{"compound": "NiIr₅Mg₂B₂", "space_group": "P4/mbm", "method": "DFT-PBE", "computed lowest unoccupied minus highest occupied band energy on the Brillouin-zone sampling grid (can exceed the band gap, 0 if smaller than 0.1 eV) [eV]": 0.00}
{"compound": "VGd₂C₄", "space_group": "Ibam", "method": "PBE+U", "computed lowest unoccupied minus highest occupied band energy on the Brillouin-zone sampling grid (can exceed the band gap, 0 if smaller than 0.1 eV) [eV]": 0.00}
{"compound": "Ni4SnBi12", "space_group": "Im-3", "method": "DFT-PBE", "computed lowest unoccupied minus highest occupied band energy on the Brillouin-zone sampling grid (can exceed the band gap, 0 if smaller than 0.1 eV) [eV]": 0.00}
{"compound": "Pb₄Cr₆Sm", "space_group": "Amm2", "method": "DFT-PBE", "remark": "4f levels left out", "computed lowest unoccupied minus highest occupied band energy on the Brillouin-zone sampling grid (can exceed the band gap, 0 if smaller than 0.1 eV) [eV]": 0.00}
{"compound": "Mn₃MoSr₄O₁₂", "space_group": "P4/mmm", "method": "DFT-r2SCAN", "computed lowest unoccupied minus highest occupied band energy on the Brillouin-zone sampling grid (can exceed the band gap, 0 if smaller than 0.1 eV) [eV]": 0.00}
{"compound": "Ni₆MgO₈", "space_group": "P1̄", "method": "PBE+U", "computed lowest unoccupied minus highest occupied band energy on the Brillouin-zone sampling grid (can exceed the band gap, 0 if smaller than 0.1 eV) [eV]": 0.00}
{"compound": "ScVBC", "space_group": "Pmmn", "method": "DFT-PBE", "computed lowest unoccupied minus highest occupied band energy on the Brillouin-zone sampling grid (can exceed the band gap, 0 if smaller than 0.1 eV) [eV]": 0.00}
{"compound": "Mn₂IrNa₃O₆", "space_group": "C2/m", "method": "PBE+U", "computed lowest unoccupied minus highest occupied band energy on the Brillouin-zone sampling grid (can exceed the band gap, 0 if smaller than 0.1 eV) [eV]": 0.00}
{"compound": "Cu₄Ir₂FeDy₂", "space_group": "R3̄m", "method": "DFT-PBE", "remark": "4f levels left out", "computed lowest unoccupied minus highest occupied band energy on the Brillouin-zone sampling grid (can exceed the band gap, 0 if smaller than 0.1 eV) [eV]": 0.00}
{"compound": "RbMn3VO9", "space_group": "P-6c2", "method": "PBE+U", "computed lowest unoccupied minus highest occupied band energy on the Brillouin-zone sampling grid (can exceed the band gap, 0 if smaller than 0.1 eV) [eV]": 0.13}
{"compound": "Mn₂NaK₃F₈", "space_group": "P3̄m1", "method": "PBE+U", "computed lowest unoccupied minus highest occupied band energy on the Brillouin-zone sampling grid (can exceed the band gap, 0 if smaller than 0.1 eV) [eV]": 3.40}
{"compound": "Cd₄NiNd", "space_group": "Cmcm", "method": "DFT-PBE", "remark": "4f levels left out", "computed lowest unoccupied minus highest occupied band energy on the Brillouin-zone sampling grid (can exceed the band gap, 0 if smaller than 0.1 eV) [eV]": 0.00}
{"compound": "VSr₈Ge₂O₁₄", "space_group": "C2", "method": "DFT-r2SCAN", "computed lowest unoccupied minus highest occupied band energy on the Brillouin-zone sampling grid (can exceed the band gap, 0 if smaller than 0.1 eV) [eV]": 0.79}
{"compound": "EuFe4Sn2", "space_group": "Pnnm", "method": "PBE+U", "computed lowest unoccupied minus highest occupied band energy on the Brillouin-zone sampling grid (can exceed the band gap, 0 if smaller than 0.1 eV) [eV]": 0.00}
{"compound": "CoSmSrO₄", "space_group": "Cmcm", "method": "DFT-r2SCAN", "remark": "4f levels left out", "computed lowest unoccupied minus highest occupied band energy on the Brillouin-zone sampling grid (can exceed the band gap, 0 if smaller than 0.1 eV) [eV]": 0.31}
{"compound": "Ni₃Ti₅Li₄O₁₆", "space_group": "Cm", "method": "PBE+U", "computed lowest unoccupied minus highest occupied band energy on the Brillouin-zone sampling grid (can exceed the band gap, 0 if smaller than 0.1 eV) [eV]": 0.35}
{"compound": "Ta₂Fe₂Mn₂O₉", "space_group": "P3̄c1", "method": "DFT-r2SCAN", "computed lowest unoccupied minus highest occupied band energy on the Brillouin-zone sampling grid (can exceed the band gap, 0 if smaller than 0.1 eV) [eV]": 0.91}
{"compound": "Zn₉Co₆GdCa₂", "space_group": "P6/mmm", "method": "PBE+U", "computed lowest unoccupied minus highest occupied band energy on the Brillouin-zone sampling grid (can exceed the band gap, 0 if smaller than 0.1 eV) [eV]": 0.00}
{"compound": "Mn₄Sc₄Si₇", "space_group": "Fmmm", "method": "DFT-PBE", "computed lowest unoccupied minus highest occupied band energy on the Brillouin-zone sampling grid (can exceed the band gap, 0 if smaller than 0.1 eV) [eV]": 0.00}
{"compound": "InMnCu₂F₇", "space_group": "Imma", "method": "DFT-r2SCAN", "computed lowest unoccupied minus highest occupied band energy on the Brillouin-zone sampling grid (can exceed the band gap, 0 if smaller than 0.1 eV) [eV]": 0.53}
{"compound": "VSrF₅", "space_group": "C2/c", "method": "DFT-r2SCAN", "computed lowest unoccupied minus highest occupied band energy on the Brillouin-zone sampling grid (can exceed the band gap, 0 if smaller than 0.1 eV) [eV]": 1.11}
{"compound": "VFe5O8", "space_group": "C2/m", "method": "PBE+U", "computed lowest unoccupied minus highest occupied band energy on the Brillouin-zone sampling grid (can exceed the band gap, 0 if smaller than 0.1 eV) [eV]": 1.61}
{"compound": "CrCoF₅", "space_group": "Cmcm", "method": "PBE+U", "computed lowest unoccupied minus highest occupied band energy on the Brillouin-zone sampling grid (can exceed the band gap, 0 if smaller than 0.1 eV) [eV]": 2.74}
{"compound": "Co₂SrGe₂O₇", "space_group": "Pmn2₁", "method": "PBE+U", "computed lowest unoccupied minus highest occupied band energy on the Brillouin-zone sampling grid (can exceed the band gap, 0 if smaller than 0.1 eV) [eV]": 2.09}